r2SCAN meta-GGA predicts that YZrCu2 (space group P4/mmm) has an elastic constant C$_{11}$ of 135 GPa, an elastic constant C$_{12}$ of 82.6 GPa, an elastic constant C$_{13}$ of 63.9 GPa, an elastic constant C$_{33}$ of 159 GPa, an elastic constant C$_{44}$ of 33.4 GPa and an elastic constant C$_{66}$ of 48.2 GPa.
r2SCAN meta-GGA gives ZnVTi$_{4}$ (space group C2/m) a modulus of elasticity in shear of 50.2 GPa, a Young modulus of 132 GPa, a transverse contraction ratio of 0.31, a crystal density of 5.22 g/cm3, a hydrostatic bulk modulus of 116 GPa and a universal anisotropic index of 2.0.